DFT results

## InGaZnO4 (P2/m), complex of an aluminum substitutional on gallium and a missing oxygen atom, with its cations ordered, on the O site with 1 Ga + 3 In neighbours at a mean 2.15 Å, net spin 0 μB at charge +2 and 1 μB at charge +1
HISS + one-dimensional multiphonon theory with HSE06 coupling results
remark: one charge is never the lowest (negative U); the pair isn't bound at some charges; from an extrapolated curve; near or past the s-wave limit, so it only shows fast capture; such values missed their lab check badly, and real capture can be far faster
σn (direct multiphonon, 300 K, q = +2): 6.6e-13 cm²

## methylated amorphous SiO2 with 2.8 × 10¹⁴ Si-CH3/cm² and 1.4 × 10¹⁴ OH/cm² (SiOCH model), reaction SiMe3(NHSiMe3) → hmds* + H* (by N-H scission, opening one of the surface's Si-O bonds; SiMe3(NHSiMe3) = hexamethyldisilazane), 1.45 nm² cell, gas at 10 Pa
transition-state theory on ωB97M-V//r2SCAN+rVV10 results
remark: r2SCAN+rVV10 missed its lab check on sticking probabilities; a higher saddle may lie on the way; one patch of a glass that a learned potential made; the saddle may be that of another motion; the slab may have a lower form; with estimated vibrations
lg(k/s⁻¹) for the reaction starting from the adsorbed state, 250 °C: -7.8